Computed values

MnPtNi6 (space group #225) by DFT-PBEsol => lowest Γ-point phonon frequency excluding acoustic modes (imaginary reported as negative) 102.8 cm⁻¹
Cr2IBr5, sheet, +2% biaxial strain in its plane by DFT-PBEsol => largest atomic spin magnetic moment 2.771 μ_B, total energy per atom referenced to zero strain 4.355 meV atom⁻¹, mean in-plane 2D stress (positive = tensile) 0.760 N/m